Calculated properties

Ti substituting for Si at the coherent interface of C54 TiSi2(001) with O-terminated α-quartz SiO2(0001), most stable site, one antisite atom per 0.59 nm², matched at 1:1 surface cells, rotated by 0.1°, SiO2 strained by -2.9% and -3.4%, with a the shortest axis and c the longest | r2SCAN (remark: an idealized interface, with no sites tried inside the SiO2) | nearest-neighbor Ti-O distance from the antisite atom 1.89 angstrom | nearest-neighbor Ti-Si distance from the antisite atom 2.47 angstrom | Bader charge of the Ti antisite 1.78 e | Hirshfeld local moment of the Ti antisite 0.00 Bohr magnetons | volume of the Voronoi polyhedron around the Ti antisite atom 12.4 Å3